Computed values

reaction Ru(Me-amd)* + O* → Ru(CH3NC(CH3)NCH2)* + OH* on Ru(0001), Me-amd: N,N'-dimethylacetamidinate by rev-vdW-DF2 (remark: this method missed its lab check; the barrier may be too low, as DFT didn't follow the whole path) -> Ea relative to separately adsorbed reactants 1.67 eV
reaction Mo(CO)6* + O* → Mo(CO)5* + CO2* on Mo(110) precovered with 9.1 O per nm², lateral cell area: 1.75 nm² by r2SCAN+rVV10//rev-vdW-DF2 (remark: the same calculation in rev-vdW-DF2 missed its lab check on clean surfaces' barriers; the barrier may be too high, as the path starts above the reactants' lowest state; the saddle has no imaginary mode on a rigid slab) -> Ea relative to separately adsorbed reactants 2.58 eV